Computed values

At the WC level, the point defect Pt_Ti in cubic perovskite TiSrO3 (1 in 8) (remark: doubtful: it includes the strain energy of another functional's geometry) shows a substitution energy of 8.34 eV.
At the HSE06 level, the point defect O_F (4-fold site) in NaF3 (space group R-3m) (1 in 24) (remark: doubtful: it includes the strain energy of another functional's geometry) shows a substitution energy of 1.88 eV.
According to MACE-MPA-0 (machine-learned potential), Cd substituting for Bi (next to 1 Bi and 3 Pd) in PtPd3Bi8 (space group R-3) (1 in 16) has a substitution energy of 0.40 eV.
According to PET-OMAD-S (machine-learned potential), Ag substituting for Zn in Mg5Zn (space group Pmmm) (1 in 12) has a substitution energy of -0.33 eV.